DFT results

[r2SCAN+rVV10] tetragonal PbTiO3 (100)/rhombohedral BaTiO3 (11-20) junction: W_sep = 1.28 J m-2, minimum distance across the interface d_min = 1.90 Å, interface dipole = 0.516 eV
[r2SCAN+rVV10] tetragonal CoPt (100)/half-Heusler TmNiSb (110) junction: minimum distance across the interface d_min = 2.58 Å, interface dipole = 1.17 eV
[a dielectric-dependent hybrid with spin–orbit coupling] SrxPb1−xSnO3 (x = 0.5)/SrHfO3 heterojunction on a (001) Sr0.5Pb0.5SnO3 substrate (remark: this method failed a lab check: barrier for electrons): CBM of SrHfO3 relative to Sr0.5Pb0.5SnO3 = 2.23 eV
[r2SCAN+rVV10] hexagonal C (0001)/rhombohedral NaErS2 (0001) junction: minimum distance across the interface d_min = 2.78 Å, interface dipole = 1.36 eV
[r2SCAN+rVV10 with HSE06 band edges] Fm-3m BaF2(110) on P63/mmc MoTe2(0001): VBM of BaF2 relative to MoTe2 = -3.38 eV, CBM of BaF2 relative to MoTe2 = 4.24 eV
[r2SCAN+rVV10] Pmmn CuTe(001) on F-43m AlP(110): minimum distance across the interface d_min = 3.36 Å, interface dipole = -0.479 eV
[r2SCAN+rVV10 with HSE06 band edges] CuAu-I-type MnPt (110) on orthorhombic MoO3 (100) (remark: this method failed a lab check: a barrier's change between two metals on one substrate): barrier height ΦBn = 0.278 eV, barrier height ΦBp = 2.92 eV
[r2SCAN+rVV10 with HSE06 band edges] cubic SrS (100) deposited on monoclinic GaTe (20-1): VBM of SrS relative to GaTe = -0.211 eV, CBM of SrS relative to GaTe = 1.55 eV
[HSE06 with spin–orbit coupling] InxGa1−xAs (x = 0.625)/In0.375Al0.375Ga0.25As0.3125Sb0.6875 heterojunction on a (001) In0.625Al0.375As substrate: CBM of In0.375Al0.375Ga0.25As0.3125Sb0.6875 relative to In0.625Ga0.375As = 0.854 eV, VBM of In0.625Ga0.375As relative to In0.375Al0.375Ga0.25As0.3125Sb0.6875 = -0.515 eV, calculated band gap of In0.625Ga0.375As = 0.514 eV, calculated band gap of In0.375Al0.375Ga0.25As0.3125Sb0.6875 = 0.853 eV
[r2SCAN+rVV10] hexagonal Mg (10-11)/tetragonal Ta2Ni (101) junction: W_sep = 3.04 J m-2, minimum distance across the interface d_min = 2.49 Å, contact potential difference Φ(Mg) − Φ(Ta2Ni) = -0.0742 eV
[r2SCAN+rVV10 with HSE06 band edges] Fm-3m Ag(110) on Immm Sr2PdO3(001) (remark: this method failed a lab check: a barrier's change between two metals on one substrate): barrier height ΦBn = 0.497 eV, barrier height ΦBp = 1.53 eV
[r2SCAN+rVV10] body-centered cubic Ta (110)/tetragonal CsN3 (112) junction (remark: this method failed a lab check: work of separation): W_sep = 2.55 J m-2
[HSE06 with spin–orbit coupling] ZnxCd1−xSe (x = 0.375)/HgxZn1−xSe (x = 0.4375) heterojunction on a (001) InP substrate: CBM of Hg0.4375Zn0.5625Se relative to Zn0.375Cd0.625Se = -0.413 eV, VBM of Zn0.375Cd0.625Se relative to Hg0.4375Zn0.5625Se = -0.219 eV, calculated band gap of Zn0.375Cd0.625Se = 1.62 eV, calculated band gap of Hg0.4375Zn0.5625Se = 0.986 eV
[r2SCAN+rVV10 with HSE06 band edges] P4mm PbTiO3(100) on Fd-3m ZnAl2O4(100): VBM of PbTiO3 relative to ZnAl2O4 = 1.55 eV, CBM of PbTiO3 relative to ZnAl2O4 = -1.63 eV
[r2SCAN+rVV10] tetragonal Nb3Si2 (110)/rhombohedral GeTe (11-20) junction: minimum distance across the interface d_min = 2.46 Å, interface dipole = -0.0182 eV
[r2SCAN+rVV10] tetragonal Mo5Ge3 (100)/cubic Sr3SnO (100) junction: W_sep = 1.94 J m-2, minimum distance across the interface d_min = 2.21 Å, contact potential difference Φ(Mo5Ge3) − Φ(Sr3SnO) = 1.11 eV
[r2SCAN with HSE06 band edges] NiPt/a-SiO2 interface (remark: a learned potential made the glass; doubtful): barrier height ΦBp = 4.49 eV
[r2SCAN] CdIn2GeN4 (#31): mean atomic volume = 14.3 Å^3/atom
[r2SCAN+rVV10 with HSE06 band edges] CsCl-type ErMg (100) on orthorhombic GeS (100), coincidence cell 2 (remark: this method failed a lab check: a barrier's change between two metals on one substrate; 4f levels left out): barrier height ΦBn = 0.411 eV, barrier height ΦBp = 1.28 eV
[r2SCAN+rVV10] face-centered cubic Al (100)/triclinic Nb2Se9 (001) junction: minimum distance across the interface d_min = 2.44 Å, interface dipole = -0.386 eV
[r2SCAN+rVV10 with HSE06 band edges] Fm-3m Co(110) on I41/a CaMoO4(112) (remark: this method failed a lab check: a barrier's change between two metals on one substrate): barrier height ΦBn = 0.531 eV, barrier height ΦBp = 4.29 eV
[r2SCAN] Li2Tl (#63): modulus of rigidity = 19 GPa, Young's modulus = 47 GPa
[r2SCAN+rVV10 with HSE06 band edges] GaSe on WSi2N4: CBM of GaSe relative to WSi2N4 = -0.371 eV
[r2SCAN+rVV10] Fm-3m Cu(111) on R-3m KLuS2(10-14): minimum distance across the interface d_min = 2.44 Å, interface dipole = 2.06 eV